First-principles data

orthorhombic Ta3W4Mo (Pmm2)
functional: HSEsol
N(E) within ~0.2 eV of EF: 0.640 states/eV per atom

monoclinic Zr5Mo (C2/m), +2.4% biaxial strain in the (001) plane, other dimensions held
functional: r²SCAN+D3(BJ)-ATM
N(E) within ~0.2 eV of EF: 1.268 states/eV per atom
energy difference ΔE with respect to the unstrained lattice: 17.84 meV atom⁻¹
direction-averaged in-plane stress σip (positive for tension): 5.243 GPa

HfV2N (P4/nmm), on the lattice of TiV2N
functional: DFT (LDA)
N(E) within ~0.2 eV of EF: 0.904 states/eV per atom

tetragonal SrCa2Cd (P4mm)
functional: TM
N(E) within ~0.2 eV of EF: 1.027 states/eV per atom

tetragonal TaCrN (P4/nmm), on the lattice of ZrCrN
functional: SCAN
N(E) within ~0.2 eV of EF: 0.404 states/eV per atom

Ir6SiGe (I-42m), +2.25% uniaxial strain along [001]
functional: hybrid DFT (HSE06)
N(E) within ~0.2 eV of EF: 0.436 states/eV per atom
energy difference ΔE with respect to the unstrained lattice: 8.888 meV atom⁻¹
stress along the uniaxial loading direction (positive for tension): 9.084 GPa

RhIrCu6 (P4/mmm)
functional: HISS
remark: doubtful
N(E) within ~0.2 eV of EF: 0.505 states/eV per atom

tetragonal BaPt2Sn2 (I4/mmm)
functional: r²SCAN+rVV10
N(E) within ~0.2 eV of EF: 0.533 states/eV per atom